With r²SCAN+rVV10 on r²SCAN geometries, we obtain for the recoil ejection of Hf from the surface of monoclinic HfO2(-111), starting from the bare surface, with 2 Cl put in place of O at 0.8 per nm² (kick along the outward normal to the Hf atom, which has 5 Hf-O and 2 Hf-Cl bonds to the surface and lies 1.77 Å below the highest atom, 1.31 nm² cell at 0 K) (remark: not checked against measurements) a single-point removal energy of neutral Hf with no geometry optimization of 24.98 eV.